First-principles data

Within PET-OMAD-S (machine-learned potential), the magnesium gallium nitride Mg6Ga2N (Fm-3m, #225) is found to have a VRH shear modulus G of 31.50 GPa, a Hill Young's modulus E_H of 79.27 GPa, an elastic tensor component C11 of 85.68 GPa, an elastic tensor component C12 of 39.06 GPa, an elastic tensor component C44 of 38.55 GPa and a Poisson's ratio from the Hill-averaged bulk and shear moduli of 0.258.